DFT results

We ran DFT (r2SCAN) on Y2Ge2O7 [P-1] and found that its r²SCAN bandgap excluding SOC is 4.26 eV.

When PtGaO2 [R-3m] is calculated with DFT (r2SCAN), the Ga–O nearest-neighbor distance is 1.96 angstrom and the Pt–O nearest-neighbor distance is 2.03 angstrom.

We ran DFT (r2SCAN) on Mg4NbPt5 [P4/mmm, tetragonal] and found that its B0 is 152 GPa.

When Cs3RbPu2Br9 [C2/m, monoclinic] is calculated with r²SCAN+U, the local magnetic moment on Pu is 5.16 Bohr magnetons.